DFT results

Within r2SCAN meta-GGA, WMo4Cr (P4/mmm) is found to have a dNN(Mo–Cr) of 2.66 Å, a nearest-neighbour spacing d(Mo–Mo) of 2.71 Å and a dNN(W–Mo) of 2.72 Å.
Within r2SCAN meta-GGA, SnAl2Ga4 (P-1, no. 2) is found to have a nearest-neighbour spacing d(Ga–Ga) of 2.59 Å, a nearest-neighbour spacing d(Al–Al) of 2.68 Å and a dNN(Ga–Sn) of 2.96 Å.
Within r2SCAN+U, weberite Mn2Sb2O7 is found to have a dNN(Sb–O) of 1.94 Å and a dNN(Mn–O) of 1.96 Å.
Ni2CaSi2 (P4/nmm, no. 129) was studied in r2SCAN meta-GGA, where its dNN(Ni–Si) equals 2.31 Å and its dNN(Ca–Ni) equals 3.02 Å.
Within r2SCAN+rVV10, C13H11CoNO6 (P-1, no. 2) is found to have a dNN(H–O) of 0.97 Å, a dNN(H–C) of 1.08 Å, a dNN(C–O) of 1.24 Å, a dNN(N–C) of 1.34 Å, a nearest-neighbour spacing d(C–C) of 1.38 Å and a dNN(Co–O) of 2.00 Å.
GaYb2PO6 (I4/m, no. 87) was studied in r2SCAN meta-GGA, where its dNN(P–O) equals 1.74 Å, its dNN(Ga–O) equals 1.99 Å and its dNN(Yb–O) equals 2.42 Å.
Within r2SCAN+rVV10, CePI (C2/m, no. 12) is found to have a nearest-neighbour spacing d(P–P) of 2.13 Å, a dNN(Ce–P) of 2.85 Å and a dNN(Ce–I) of 3.27 Å.
Within r2SCAN meta-GGA, Sc4Ni2PdAu (R-3m) is found to have a dNN(Sc–Ni) of 2.74 Å, a dNN(Sc–Pd) of 2.78 Å and a dNN(Sc–Au) of 2.83 Å.